| Compound | System | Theory | Remark | Result |
|---|---|---|---|---|
| F occupying the oxygen site in amorphous 1:4:1 In-Ga-Zn oxide | in place of an O atom that had three Ga neighbors at 1.81, 1.93 and 1.94 Å, Fermi level at the bottom of the conduction band, with 1/2 F2 and 1/2 O2 as references | HSE06 hybrid DFT | a learned potential made the glass; not checked against measurements; one site in one model; the ion has left its site, so it's more like an interstitial near a neutral vacancy | defect formation energy E^f[X^q] for q = -1 0.75 eV |
| single Co atom on a pristine 2D InSe sheet, one monolayer thick and freestanding | TS for passing through the sheet | r2SCAN+rVV10 | - | deformation energy of the sheet 1.19 eV |
| amorphous InGaZnO4 | O atom (bonded to 1 In, 2 Ga and 1 Zn; to 1 In and 2 Ga without the defect; 2.71 Å from the defect) at an O vacancy holding one H (charge -1; as H on metal; the missing O was bonded to 2 In and 2 Zn; nearest metals Zn at 1.6 Å, Zn at 2.2 Å, In at 2.3 Å, In at 2.6 Å and Zn at 3.1 Å) | r2SCAN meta-GGA | not checked against measurements; a learned potential made the glass; it may ionize in a larger cell; metals trap two of the electrons, and in HSE06 such forms are almost never as stable as charge +1; includes a lasting rearrangement of the glass; without the cell's charged background, about 0.2 eV higher per unit of positive charge; with the core hole its sign may differ | initial-state oxygen 1s core-electron binding energy minus its mean value in the film without defects 0.21 eV; defect-induced initial-state shift in the O 1s binding energy of the same atom 0.47 eV |
| CH3CH2CH2* on Si-terminated NbSi2(10-12) | - | r2SCAN+rVV10//rev-vdW-DF2 | the same calculation in rev-vdW-DF2 missed its lab check | E_form using CH4 gas and H2 gas as references 1.17 eV |
| cleavage of the Si–C bond in SiF3-CH3, a molecular model of low-k organosilicate glass, by aqueous H3PO4 | 1 M etchant, 3 more waters treated explicitly, associative channel | ωB97M-V/C-PCM//B3LYP-D4 | this method missed its lab check | maximum Gibbs energy rise from the reactants or any minimum to a later transition state at 25 °C 162.8 kJ/mol; log10 of the pseudo-first-order Eyring rate constant per bond in s⁻¹ at 25 °C and 1 mol/L etchant -15.7 |
| a C dangling bond (backed by three C, a C on a Si site of the top layer) near the interface of SiO2 on the polar faces of 4H-SiC (model 4) | 0.9 Å into the 4H-SiC from interface 1, the Si face, (0001), of 4H-SiC against SiO2, total charge 0, reaction: C-H + HF → C-F + H2 | RPBE + transition-state theory with a kT/h prefactor | one path at one site in one model; an end point may not be fully relaxed; more than one step, with one saddle converged; a lower spin state wasn't relaxed; not checked against measurements | order of magnitude, log10(k/s⁻¹), of the forward rate with zero-point vibrational energy correction at 125 °C -34.9; order of magnitude, log10(k/s⁻¹), of the forward rate with zero-point vibrational energy correction at 400 °C -15.1; base-10 logarithm of the reverse rate constant (s⁻¹) including zero-point energy at 125 °C -25.4; base-10 logarithm of the reverse rate constant (s⁻¹) including zero-point energy at 400 °C -9.5 |
| TiSi(210) surface reaction SiH3Br* → SiH3* + Br* (Si-terminated slab, cell edges b < c < a) | - | RPBE//rev-vdW-DF2 | not checked against measurements | reaction energy for separately adsorbed reactants and products -0.24 eV |
| bare Cu(111) | reaction Ru(EtCp)2 → Ru(EtCp)* + EtCp* (Ru(EtCp)2 = bis(ethylcyclopentadienyl)ruthenium) at a full inhibitor layer of 1-octanethiol (bound by OctSH → C8H17S* + ½ H2; 6.1 per nm²), 1.48 nm² cell | rev-vdW-DF2//r2SCAN+rVV10 | not checked against measurements; from a constrained structure, not a true saddle; the inhibitors move aside, over an unknown barrier | transition-state energy relative to the separated reactants 12.51 eV; activation energy Ea referenced to the adsorbed state 12.95 eV; shift of the transition-state energy by the inhibitor, inhibited less uninhibited surface, each at its best site 12.41 eV |
| Zn and Hf co-doped wurtzite AlN (16.7% and 16.7% of cation sites, respectively) | (0001) film, εxx = εyy = 0%, single SQS cell (Al32Zn8Hf8N48) | DFT (PBEsol) | not checked against measurements | κ⊥ (static, perpendicular to c, fixed strain) 10.09; ε33^S (static) 13.92 |
| gas-phase reaction Ti(MeCp)(OEt)3 → Ti(MeCp)(OEt)2 + OEt | - | a collision-limit estimate on ωB97M-V//PBE0-D3(BJ) | not checked against measurements; unsure, as CCSD(T) disagrees | log₁₀ of the upper-bound high-pressure-limit rate coefficient in s⁻¹ at 200 °C -16.6; log₁₀ of the upper-bound high-pressure-limit rate coefficient in s⁻¹ at 300 °C -10.0; log₁₀ of the upper-bound high-pressure-limit rate coefficient in s⁻¹ at 400 °C -5.4 |
| Mg substituting for one Si atom at a depth of 1.9 Å in Si-terminated PtSi(011) | axis convention b < a < c | BEEF-vdW on rescaled rev-vdW-DF2 geometries | the same calculation in rev-vdW-DF2 missed its lab check on pure metals | Mg-for-Si substitution energy vs. solid magnesium and silicon 0.02 eV; energy of segregation from the corresponding site 5.1 Å deep to this site (negative if favorable) 0.50 eV |
| bare Ru(0001) | HfCl4 adsorbed on a full inhibitor layer of diethyl sulfide (bound by Et2S → C2H5S* + C2H5*; 2.5 per nm²), 1.57 nm² cell, gas at 10 Pa | transition-state theory on r2SCAN+rVV10 | not checked against measurements; the inhibitors move aside, over an unknown barrier; with estimated vibrations | log10 of the equilibrium site occupancy (fraction of sites) by the intact molecule at 250 °C, neglecting reactions 0.0 |